the reaction C6H6* + O* → cyclo[CCHCHCHCHCH]* + OH* on Mo(111) was studied in rev-vdW-DF2 (remark: not checked against measurements), where its energy change of the surface reaction, each species adsorbed on its own equals 0.69 eV. Within optB88-vdW//rev-vdW-DF2, the decomposition of surface-bound CHNCH to surface-bound HCN and CH on silicon-terminated CoSi₂(111) (remark: not checked against measurements) is found to have an energy change of the surface reaction, each species adsorbed on its own of 0.43 eV. the reaction (Cp)* → cyclo[CCHCHCHCH]* + H* on Rh(111) precovered with 9.9 O per nm² (1.01 nm² cell) was studied in rev-vdW-DF2 (remark: not checked against measurements; the layer rearranges into a higher form than its reference, and a lower one may exist; the search may have missed a lower arrangement of the layer), where its energy change of the surface reaction, each species adsorbed on its own equals 1.20 eV. dissociation of adsorbed TiHI₃ into adsorbed TiI₃ and an adsorbed H atom on Al-terminated γ-TiAl(110) was studied in r²SCAN+rVV10//rev-vdW-DF2 (remark: this method puts whole depositions too far uphill; the slab's lower magnetic state isn't used), where its energy change of the surface reaction, each species adsorbed on its own equals -0.09 eV. the reaction of surface-bound N₂H₄ with one fluorine adatom that leaves NH₂NH and HF adsorbed on the Mo/N-terminated (001) face of beta-phase Mo₂N was studied in rev-vdW-DF2 (remark: not checked against measurements), where its energy change of the surface reaction, each species adsorbed on its own equals 0.77 eV. The reaction H(g) + SiH3* → SiH2* + H2(g) (abstraction by a radical) at a surface C atom at a step's edge on 4H-SiC(0001) with bilayer-height steps and H termination away from the reaction site (a neighbouring C bears H, 2.62 nm² cell) was studied in HSE06-D3(BJ)//r²SCAN+rVV10 (remark: not checked against measurements), where its overall reaction energy, from separated reactants to separated products equals -0.62 eV, its reaction energy from separated reactants to adsorbed products, before desorption equals -0.67 eV and its energy needed to release the adsorbed product into the gas phase equals 0.04 eV. Within rev-vdW-DF2, the reaction Rh(C2H4)(Cp)* → Rh(Cp)* + C2H4* on Si-terminated MnP-type RhSi(011) (axes b < a < c) (remark: this method puts whole depositions too far uphill) is found to have an energy change of the surface reaction, each species adsorbed on its own of -0.68 eV. the reaction AlH(CH3)2F* + TaF4* → Al(CH3)2F* + TaHF4* on Al-terminated Al3Ta(110) was studied in r²SCAN+rVV10//rev-vdW-DF2 (remark: this method puts whole depositions too far uphill), where its energy change of the surface reaction, each species adsorbed on its own equals -0.27 eV. Within rev-vdW-DF2//r²SCAN+rVV10, the reaction [C4H10O3P]* + Ru(tmm)(CO)3 → [C4H10O3P]Ru(tmm)(CO)2* + CO (Ru(tmm)(CO)3 = tricarbonyl(trimethylenemethane)ruthenium) at a full inhibitor layer of butylphosphonic acid (bound by BuPO3H2 + H* → PC4H10O3* + H2; 5.1 per nm²), less one molecule per cell, on Si(100)-(2×1):H with one H per dimer atom (1.18 nm² cell) (remark: not checked against measurements) is found to have an energy of the adsorbed products relative to the separated reactants of 2.00 eV and an energy of the separated products relative to the separated reactants of 1.63 eV. Within r²SCAN+rVV10, the reaction Si-CH3 + NH3 → Si-NH2 + CH4 of one molecule with one Si-CH3 bond in low-k organosilicate glass (SiCOH) with a 2:3 CH3:Si ratio (Si₂₇C₁₈O₄₅H₅₄ supercell) (at one 1.84 Å bond picked as typical, with the attacked Si bonded to 3 O and 1 C, and the leaving C to 3 H and 1 Si at angles of 109°, 110° and 113° to the bond) (remark: this method missed its lab check on reaction energies; the glass is a bond-switching model) is found to have a reaction energy (relative to the gas-phase molecule and pristine glass, by-product in the gas phase, negative if exothermic) of -0.72 eV. Within optB88-vdW//rev-vdW-DF2, the reaction Ru(OH)* → Ru* + OH* on Ru(0001) (remark: this method puts whole depositions too far uphill) is found to have an energy change of the surface reaction, each species adsorbed on its own of 0.33 eV. Within optB88-vdW//rev-vdW-DF2, the reaction CoO(iPr-amd)* → CoO* + iPr-amd* on Co(0001) (iPr-amd: N,N'-diisopropylacetamidinate) (remark: this method puts whole depositions too far uphill) is found to have an energy change of the surface reaction, each species adsorbed on its own of 0.64 eV. Within rev-vdW-DF2//r²SCAN+rVV10, the reaction O-[C3H9Si]* + Hf(MeCp)2Me(OMe) → O-Hf(MeCp)2(OMe)* + [C3H9Si]Me (Hf(MeCp)2Me(OMe) = methoxo(methyl)bis(methylcyclopentadienyl)hafnium) at a full inhibitor layer of (dimethylamino)trimethylsilane (bound by SiMe3(NMe2) + H* → SiC3H9* + C2H7N; 2.8 per nm²), less one molecule per cell, on amorphous SiO2 with 4.1 OH per nm² (1.45 nm² cell) (remark: not checked against measurements; a spectator ligand has slipped on or left its metal; one patch of a glass that a learned potential made; the slab has a lower form) is found to have an energy of the adsorbed products relative to the separated reactants of 0.66 eV. the reaction Rh(acac)2* → Rh(CH3C(O)CC(CH3)O)(acac)* + H* on Al/Rh-terminated RhAl(110) (acac: acetylacetonate) was studied in rev-vdW-DF2 (remark: this method puts whole depositions too far uphill), where its energy change of the surface reaction, each species adsorbed on its own equals -0.35 eV. The etch step *HfF4 + HF(g) → *HfF4-F + H (on 1 O) (HF splitting its H-F bond) on amorphous HfO2 with 6.7 F per nm² (at a site where one Hf atom starts bonded to O at 1.96, O at 2.03, O at 2.03, F at 2.16, F at 2.18, F at 2.25, F at 2.43 Å, 1.19 nm² cell) was studied in rev-vdW-DF2//r²SCAN+rVV10 (remark: not checked against measurements; one patch of a glass that a learned potential made; one site of one small amorphous model; other bonds change too; the product isn't quite the equation's; the surface is metastable, as it has a lower form), where its product energy with respect to the separated reactants equals -0.69 eV. Within optB88-vdW//r²SCAN+rVV10, the reaction SiMe(NMe2)3 → C7H20N3Si* + H* (by C-H scission; SiMe(NMe2)3 = tris(dimethylamino)(methyl)silane) on bare Cu(111) (0.88 nm² cell) (remark: not checked against measurements) is found to have an energy of the adsorbed products relative to the separated reactants of -0.33 eV. The reaction Si-H + NH3 → Si-NH2 + H2 of one molecule with one Si-H bond in hydrogenated amorphous silicon carbide (SiC:H) with 42% H (modelled as Si40C44H60) (at one 1.5 Å bond picked for a low transition state, with the attacked Si bonded to 1 H and 3 C, and the leaving H to 1 Si) was studied in r²SCAN on r²SCAN+rVV10 geometries (remark: the same calculation in r2SCAN+rVV10 missed its lab check on reaction energies; the glass is a bond-switching model), where its reaction energy (relative to the gas-phase molecule and pristine glass, by-product in the gas phase, negative if exothermic) equals -0.24 eV. the reaction Ir(Me-amd)(CO)2* + O* → Ir(CO)2* + CH3NC(CH3)(O)NCH3* on Ir(111) (Me-amd: N,N'-dimethylacetamidinate) was studied in optB88-vdW//rev-vdW-DF2 (remark: this method puts whole depositions too far uphill), where its energy change of the surface reaction, each species adsorbed on its own equals 0.77 eV. the reaction IrH(PF3)3* → Ir(PF3)3* + H* on Si-terminated IrSi(011) (axes b < a < c) was studied in RPBE//rev-vdW-DF2 (remark: this method puts whole depositions too far uphill), where its energy change of the surface reaction, each species adsorbed on its own equals -0.36 eV. Within optB88-vdW//rev-vdW-DF2, the reaction Sc(cyclo[C(CH2)CHCHCHCH])* → Sc* + cyclo[C(CH2)CHCHCHCH]* on Al/Sc-terminated Al3Sc(111) (remark: this method puts whole depositions too far uphill) is found to have an energy change of the surface reaction, each species adsorbed on its own of 1.19 eV. the reaction SiF* → F* + Si* on Si-terminated hexagonal MoSi2(10-11) was studied in RPBE//rev-vdW-DF2 (remark: not checked against measurements), where its energy change of the surface reaction, each species adsorbed on its own equals 0.12 eV. Within rev-vdW-DF2//r²SCAN+rVV10, the ligand transfer O* + SF4 → O-SF3* + F*, which hands F to a top Y atom (originally bonded to 5 O) on clean bixbyite Y₂O₃(111) (1.94 nm² cell) (remark: not checked against measurements; the ligand ends on another atom) is found to have a product energy relative to the isolated reactants, at the most favourable site found of -3.71 eV. the surface reaction MoO₂Cl₂* + H* → MoO₂Cl* + HCl* on the Si-terminated Mo₅Si₃(110) surface was studied in r²SCAN+rVV10//rev-vdW-DF2 (remark: this method puts whole depositions too far uphill), where its energy change of the surface reaction, each species adsorbed on its own equals 1.29 eV. Within rev-vdW-DF2 on r²SCAN+rVV10 geometries, the reaction Si-O + H2O → Si-OH + H-O of one molecule with one Si-O bond in amorphous-phase MgSiO₃ (mean over 3 typical bonds) (remark: the same calculation in r2SCAN+rVV10 missed its lab check on reaction energies; a learned potential made the glass; the search is unsure in glasses with a metal; at some sites the attacked bond doesn't fully break) is found to have a net reaction energy E_rxn (reference: molecule in vacuum and empty glass matrix, negative values favorable) of 0.74 eV. Within RPBE//rev-vdW-DF2, the reaction TiI4* + Si* → TiI3* + SiI* on Si-terminated TiSi(210) (axes b < c < a) (remark: this method puts whole depositions too far uphill) is found to have an energy change of the surface reaction, each species adsorbed on its own of -0.16 eV. The reaction Mo(PhEt)2 → Mo(PhEt)* + PhEt* (Mo(PhEt)2 = bis(ethylbenzene)molybdenum) at a full inhibitor layer of acetic acid (bound by AcOH → C2H3O2* + ½ H2; 5.6 per nm²), less one molecule per cell, on pristine (100) surface of TiN (1.78 nm² cell) was studied in rev-vdW-DF2//r²SCAN+rVV10 (remark: not checked against measurements), where its energy of the adsorbed products relative to the separated reactants equals -0.80 eV. the reaction AlH2(Cp)* → AlH(Cp)* + H* on Al/Ir-terminated IrAl(110) was studied in RPBE//rev-vdW-DF2 (remark: this method puts whole depositions too far uphill; a bond is so stretched that an adsorbate may be little more than its pieces), where its energy change of the surface reaction, each species adsorbed on its own equals -0.01 eV. The reaction O-H* + Ru(tmm)(CO)3 → O-Ru(CO)3(tmm·H)* (Ru(tmm)(CO)3 = tricarbonyl(trimethylenemethane)ruthenium) on wurtzite-type CoO(0001) surface with a bridging OH coverage of 5.7 nm⁻² (model of the native oxide of Co) (1.40 nm² cell) was studied in optB88-vdW//r²SCAN+rVV10 (remark: not checked against measurements; this method nearly closes the oxide's gap), where its energy of the adsorbed products relative to the separated reactants equals -0.59 eV. Within ωB97M-V//r²SCAN+rVV10 with a CCSD(T) cluster correction, the reaction SiH3* → SiH* + H2(g) (elimination from an adsorbed fragment; the group's H leaves with one of its own H atoms) at two bonded surface atoms (Ge-SiH3 and Ge-H) on H/Ge(110) surface, H-covered everywhere but the reaction site (1.36 nm² cell) (remark: not checked against measurements) is found to have a ΔE to the non-interacting products (reaction energy) of 2.25 eV, a ΔE_rxn (adsorbed products, before desorption) of 2.16 eV and an energy needed to release the adsorbed product into the gas phase of 0.08 eV. Within r²SCAN+rVV10, the reaction AlMe3 → C3H8Al* + H* (by C-H scission; AlMe3 = trimethylaluminium) on Cu2O(100) with 5.6 bridging OH per nm² (a model of copper's native oxide) (1.43 nm² cell) (remark: not checked against measurements) is found to have an energy of the adsorbed products relative to the separated reactants of -1.03 eV. Within optB88-vdW//rev-vdW-DF2, *CH₃N(CH₃)CH₂CHN(CH₃)CH₃ → *CH₃N(CH₃)CH₂CN(CH₃)CH₃ + *H over Ni(111) (remark: not checked against measurements) is found to have an energy change of the surface reaction, each species adsorbed on its own of -0.14 eV. Within rev-vdW-DF2, the reaction Ru(acac)* + H* → Ru* + Hacac* on Al-terminated RuAl(100) (Hacac: acetylacetone (enol), acac: acetylacetonate) (remark: this method puts whole depositions too far uphill) is found to have an energy change of the surface reaction, each species adsorbed on its own of 0.39 eV.